DFT (LDA) gives the (0001) facet of KMo3S3 (potassium molybdenum sulfide) (P6_3/m, hexagonal) (4.4 Å film) (remark: doubtful: the gap is so narrow that the bands may be crossed or inverted) a theoretical minimum direct band gap of 0.111 eV.
DFT (r2SCAN) predicts that the (010) surface of NbW2MoSi8 (Cmmm) (11.9 Å film) has a theoretical energy band gap of 0.00 eV.
MACE-MPA-0+D3(BJ) (machine-learned potential) gives the (010) facet of Ag3In2BiO6 (silver indium bismuth oxide) (C2/m, monoclinic) (15.3 Å film) a surface energy of 0.95 J/m^2.
DFT (PBEsol) predicts that CsKZnS2O6 (R3m) has an enthalpy of formation of -1.62 eV per atom.
PET-MAD-S 1.6 (machine-learned potential) gives Ag4TiS4 (I-42m) a frequency of the lowest Γ-point optical mode (negative values denote imaginary frequencies) of 18.07 1/cm.
DFT (PBE) predicts that ordered Cd0.8Hg0.2S (I-4m2, tetragonal) has a m_e* of 0.09 mₑ.
PBE+D3(BJ) predicts that an atomically thin sheet of arsenic (Cmce, orthorhombic) (3 layers) has an energy of cleavage of 0.67 J/m^2.
PET-MAD-S 1.6 (machine-learned potential) gives a substitutional Sc impurity at the Y site (ScY) (site 1 of 2) in ordered Y2Hf0.5Zr0.5O5 (Amm2, orthorhombic) (1 in 8) a ΔE_sub of 0.25 eV.
DFT (r2SCAN) predicts that Si2GeC (P-4m2) has a density of electronic states g(E) within roughly 0.4 eV on either side of the Fermi level of 0.163 states/eV per atom.
PBE+D3(BJ) predicts that a sheet of SnPtS2Se2 (Pm) (2 layers) (remark: doubtful: the k-points may have missed a band edge, or a crossing of bands) has a m_e* of 1.05 mₑ.
DFT (PBEsol) predicts that Hg substituting for Ga (4-fold site) in InGaO3 (P1) (1 in 6) has a net magnetic moment of the simulation cell (spin only) of 0.988 Bohr magnetons and a maximum atom-resolved spin moment of 0.088 Bohr magnetons.
DFT (LDA) gives an atomically thin sheet of MoReSe4 (molybdenum rhenium selenide) (Cm, monoclinic) (1 layer) a density of electronic states g(E) within roughly 0.2 eV on either side of the Fermi level of 0.413 states/eV per atom.